First-principles data

r2SCAN+rVV10 predicts that Sn substituting for Ir in FeIr3 [Pm-3m] (1 in 24) (remark: doubtful) has a net μ_spin per cell of 30.43 Bohr magnetons.
r2SCAN+rVV10 gives Ti at the Mg position (Ti_Mg) (3-fold site) in hexagonal magnesium boronitride (1 of 24 replaced) (remark: doubtful: the moment doesn't fit the electron count, so bands are partly filled on this k-mesh) a net μ_spin per cell of 1.375 Bohr magnetons and a maximum local spin moment of 0.758 Bohr magnetons.
r2SCAN meta-GGA predicts that a neutral K monovacancy (V_K) in potassium lithium arsenide (K₂LiAs) [Cmcm, orthorhombic] (32 atoms per supercell) (remark: doubtful: the moment doesn't fit the electron count, so bands are partly filled on this k-mesh) has a net μ_spin per cell of 0.759 Bohr magnetons and a maximum local spin moment of 0.217 Bohr magnetons.
DFT (PBEsol) gives Mn substituting for V in Ta2VO6 [P42/mnm] (1 in 4) (remark: not the ground state) a net μ_spin per cell of 13.92 Bohr magnetons and a maximum local spin moment of 4.121 Bohr magnetons.
DFT (PBEsol) gives neutral As on the In site (As_In) (site 5 of 6) in In₆GaP₄As₃ [Cm, monoclinic] (42 atoms per supercell) (remark: doubtful) a net μ_spin per cell of 0.106 Bohr magnetons and a maximum local spin moment of 0.019 Bohr magnetons.
r2SCAN meta-GGA gives Ni substituting for Al in Pt3Al [I4/mcm] (1 in 8) a net μ_spin per cell of 0.003 Bohr magnetons and a maximum local spin moment of 0.000 Bohr magnetons.
LAK gives Sr at the K position (Sr_K) (6-fold site) in K₃NO₃ [I4cm, tetragonal] (16.7% Sr doping) a net μ_spin per cell of 1 Bohr magnetons and a maximum local spin moment of 0.250 Bohr magnetons.
optB88-vdW predicts that Co at the Cu position (Co_Cu) in calcium copper oxide (CaCu₂O₂) [I4₁/amd, tetragonal] (12.5% Co doping) has a net μ_spin per cell of 2 Bohr magnetons and a maximum local spin moment of 1.726 Bohr magnetons.
DFT (PBEsol) predicts that vanadium at the Cr position in ScAgH₄Cr₂O₁₀ [P1̄, triclinic] (1 of 6 replaced) has a net μ_spin per cell of 1 Bohr magnetons and a maximum local spin moment of 0.360 Bohr magnetons.
r2SCAN meta-GGA gives Zn at the Al position (Zn_Al) in In₅AlN₅As [P3m1, trigonal] (1 of 4 replaced) (remark: doubtful: the moment doesn't fit the electron count, so bands are partly filled on this k-mesh) a net μ_spin per cell of 0.553 Bohr magnetons and a maximum local spin moment of 0.028 Bohr magnetons.
revTPSS predicts that Br at the O position (Br_O) (next to 2 Li and 1 Ta) in LiTaO₃ (lithium metatantalate) [Cmcm, orthorhombic] (1 of 18 replaced) has a net μ_spin per cell of 1 Bohr magnetons and a maximum local spin moment of 0.311 Bohr magnetons.
DFT (PBEsol) gives Ca at the Ga position (Ca_Ga) (4-fold site) in β-gallia (1 of 12 replaced) a net μ_spin per cell of 1 Bohr magnetons and a maximum local spin moment of 0.158 Bohr magnetons.
DFT (PBEsol) gives Bi at the Cd position (Bi_Cd) (site 3 of 3) in magnesium cadmium telluride (MgCd₅Te₆) [P2, monoclinic] (1 of 10 replaced) (remark: doubtful) a net μ_spin per cell of 0.208 Bohr magnetons and a maximum local spin moment of 0.049 Bohr magnetons.
DFT (PBEsol) gives Ti at the In position (Ti_In) in chalcopyrite AISe [I4̄2d, tetragonal] (1 of 8 replaced) (remark: doubtful: the moment doesn't fit the electron count, so bands are partly filled on this k-mesh) a net μ_spin per cell of 0.778 Bohr magnetons and a maximum local spin moment of 0.579 Bohr magnetons.
DFT (PBEsol) predicts that a neutral Cu interstitial in Gd3AlO6 [Cmc21] (40-atom cell) has a net μ_spin per cell of 83 Bohr magnetons and a maximum local spin moment of 6.847 Bohr magnetons.
DFT-LDA gives a neutral F monovacancy (V_F) (site 4 of 4) in KSb₄F₁₃ [I4̄, tetragonal] (36 atoms per supercell) a net μ_spin per cell of 1 Bohr magnetons and a maximum local spin moment of 0.932 Bohr magnetons.
DFT (PBEsol) predicts that Cl at the I position (Cl_I) (site 1 of 4) in rubidium iron iodide (Rb₂FeI₄) [P2₁, monoclinic] (1 of 16 replaced) has a net μ_spin per cell of 16 Bohr magnetons and a maximum local spin moment of 3.295 Bohr magnetons.
r2SCAN meta-GGA gives Li at the Sn position (Li_Sn) in Ruddlesden-Popper dibarium stannate (1 of 5 replaced) a net μ_spin per cell of 3 Bohr magnetons and a maximum local spin moment of 0.709 Bohr magnetons.
r2SCAN+rVV10 gives a neutral H vacancy (10-fold site) in La2PoH4 [R-3m] (49-atom cell) a net μ_spin per cell of 1 Bohr magnetons and a maximum local spin moment of 0.057 Bohr magnetons.
DFT (PBEsol) predicts that Te substituting for Cl in GdBi2O4Cl [P4/mmm] (1 in 4) (remark: doubtful) has a net μ_spin per cell of 27.45 Bohr magnetons and a maximum local spin moment of 6.814 Bohr magnetons.
DFT-LDA predicts that Ge at the Al position (Ge_Al) in rubidium sodium aluminum hydride (Rb₂NaAlH₆) [Fm3̄m, cubic] (1 of 4 replaced) (remark: doubtful) has a net μ_spin per cell of 0.001 Bohr magnetons and a maximum local spin moment of 0.000 Bohr magnetons.
DFT (PBEsol) gives Co at the Hg position (Co_Hg) in β-mercury(II) sulfide [F4̄3m, cubic] (1 of 16 replaced) a net μ_spin per cell of 2.926 Bohr magnetons and a maximum local spin moment of 2.032 Bohr magnetons.
BLYP gives Fe at the Cu position (Fe_Cu) in delafossite copper(I) aluminate [R3̄m, rhombohedral] (14.3% Fe doping) a net μ_spin per cell of 3 Bohr magnetons and a maximum local spin moment of 2.908 Bohr magnetons.
r2SCAN meta-GGA predicts that Bi at the Ge position (Bi_Ge) in Zn₂GeSiN₄ [I4̄, tetragonal] (1 of 4 replaced) has a net μ_spin per cell of 0.999 Bohr magnetons and a maximum local spin moment of 0.167 Bohr magnetons.
DFT (PBEsol) gives neutral interstitial Se (Seᵢ) in potassium tin zirconium selenide (K₂SnZrSe₄) [P2/m, monoclinic] (32 atoms per supercell) a net μ_spin per cell of 0.006 Bohr magnetons and a maximum local spin moment of 0.001 Bohr magnetons.
r2SCAN meta-GGA gives Te at the P position (Te_P) (6-fold site) in KP (potassium monophosphide) [P2₁2₁2₁, orthorhombic] (1 of 16 replaced) a net μ_spin per cell of 1 Bohr magnetons and a maximum local spin moment of 0.245 Bohr magnetons.
HSE06 hybrid DFT predicts that a neutral As monovacancy (V_As) (site 6 of 7) in gallium aluminum arsenide (Ga₃Al₄As₇) [Cm, monoclinic] (28 atoms per supercell) (remark: doubtful) has a net μ_spin per cell of 0.000 Bohr magnetons and a maximum local spin moment of 0.000 Bohr magnetons.
DFT-LDA gives Cd substituting for Al (site 1 of 2) in In3AlAs4 [Pm] (1 in 4) (remark: doubtful) a net μ_spin per cell of 0.000 Bohr magnetons and a maximum local spin moment of 0.000 Bohr magnetons.
DFT (PBEsol) gives Se at the Si position (Se_Si) (11-fold site) in iron aluminum silicide (Fe₃Al₂Si₃) [P1̄, triclinic] (1 of 12 replaced) a net μ_spin per cell of 2 Bohr magnetons and a maximum local spin moment of 0.419 Bohr magnetons.
r2SCAN meta-GGA predicts that Fe substituting for Mn in MnSnF6 [P-1] (1 in 4) has a net μ_spin per cell of 1 Bohr magnetons and a maximum local spin moment of 4.422 Bohr magnetons.
r2SCAN meta-GGA gives Cd at the B position (Cd_B) in MnB₂GeO₆ [R3̄, rhombohedral] (1 of 8 replaced) a net μ_spin per cell of 19 Bohr magnetons and a maximum local spin moment of 4.457 Bohr magnetons.
r2SCAN+rVV10 gives Pb at the Mn position (Pb_Mn) in cesium manganese telluride (CsMnTe₂) [P1̄, triclinic] (1 of 8 replaced) (remark: doubtful: the moment doesn't fit the electron count, so bands are partly filled on this k-mesh) a net μ_spin per cell of 4.333 Bohr magnetons and a maximum local spin moment of 4.173 Bohr magnetons.